- bare Ni(111), surface Ni atom (bonded to 9 Ni, and to O of the adsorbate; level with the adsorbate-free surface's top heavy atom; one of 3 alike) beside reacted MoO2Cl2 (split into ClMoO2 (on Ni) and Cl (on Ni)), coverage 1.20 per nm²: r²SCAN ΔSCF on r²SCAN+rVV10 geometries (remark: its lab check passed, but had no case like this; its calibration, in a metal, may not carry over; other products may be lower; about the mean of a spin-split line) Ni 2p3/2 binding energy (referenced to the Fermi level, calibrated to one measured line) 851.98 eV
- bare Rh(111) slab, Ni atom (in C3NiO3; bonded to 3 C, and to 3 Rh of the surface) of the adsorbed product of the step Ni(CO)4 → Ni(CO)3* + CO*, coverage = 1.01/nm2: PBEsol ΔSCF on r²SCAN+rVV10 geometries (remark: its lab check passed, but had no case like this; its calibration, in a metal, may not carry over; the product may have lower forms; less sure for a transition metal in a compound) Ni 2p3/2 binding energy (referenced to the Fermi level, calibrated to one measured line) 853.04 eV
- bare NiSi (010) substrate (Pnma axes, b < a, c), surface Ni atom (bonded to 4 Si, and to Sn of the adsorbate; 0.1 Å above the adsorbate-free surface's top heavy atom) beside reacted Sn(NMe2)4 (split into C6H18N3Sn (on Ni and Si) and C2H6N (on Si)), coverage = 0.44/nm2: RPBE ΔSCF on r²SCAN+rVV10 geometries (remark: its lab check passed, but had no case like this; the thin slab distorts; the surface is metastable, as it has a lower form; its calibration, in a metal, may not carry over; other products may be lower) Ni 2p3/2 binding energy (referenced to the Fermi level, calibrated to one measured line) 853.17 eV
- α-cristobalite SiO<sub>2</sub>(101) surface with 4.9 single silanol groups per nm², Ni atom (in H3N2Ni; bonded to 2 N, and to 2 O of the surface) of the adsorbed product of the step O-Ni(acac)* + N2H4 → O-Ni(NHNH2)* + Hacac (earlier: Ni(acac)2 binds at O-H and loses acac as Hacac), coverage = 0.61/nm2: r²SCAN ΔSCF on r²SCAN+rVV10 geometries (remark: its lab check passed, but had no case like this; its calibration, in a metal, may not carry over; the product may have lower forms; less sure, as electrons probably drifted into a level that the hole pulls down; functionals disagree widely; less sure for a transition metal in a compound) BE(Ni 2p3/2) relative to E<sub>vac</sub> of the surface prior to adsorption (single-line experimental calibration) 860.16 eV
- pristine NiAl (110) facet, surface Ni atom (bonded to 6 Al and 3 Ni, and to W of the adsorbate; 0.2 Å below the adsorbate-free surface's top heavy atom) beside intact adsorbed WCl6, coverage = 1.08/nm2: r²SCAN ΔSCF on r²SCAN+rVV10 geometries (remark: its lab check passed, but had no case like this; partly dissociated, with a bond stretched by over 18%; may be in another magnetic state; at best metastable, as a reacted form is lower) Ni 2p3/2 binding energy (referenced to the Fermi level, calibrated to one measured line) 852.94 eV, XPS chemical shift of Ni 2p3/2 from the substrate component 0.07 eV, initial-state component of the Ni 2p3/2 binding energy shift with respect to the substrate line 0.24 eV, final-state (screening) contribution to the Ni 2p3/2 binding energy shift from the substrate line -0.17 eV
- hydroxylated (-111) surface of monoclinic HfO<sub>2</sub> with 2.3 terminal and 2.3 bridging OH groups per nm², Ni atom (in C3NiO3; bonded to 3 C, and to O of the surface) of the adsorbed product of the step Ni(CO)4 → Ni(CO)3* + CO, coverage = 0.76/nm2: r²SCAN ΔSCF on r²SCAN+rVV10 geometries (remark: its lab check passed, but had no case like this; its calibration, in a metal, may not carry over; the product may have lower forms; less sure for a transition metal in a compound) BE(Ni 2p3/2) relative to E<sub>vac</sub> of the surface prior to adsorption (single-line experimental calibration) 859.82 eV
- bare Al(111) slab, Ni atom (in C3NiO3; bonded to 3 C, and to 3 Al of the surface) of the adsorbed product of the step Ni(CO)4 → Ni(CO)3* + CO*, coverage = 0.91/nm2: RPBE ΔSCF on r²SCAN+rVV10 geometries (remark: its lab check passed, but had no case like this; its calibration, in a metal, may not carry over; the product may have lower forms; less sure for a transition metal in a compound) Ni 2p3/2 binding energy (referenced to the Fermi level, calibrated to one measured line) 854.88 eV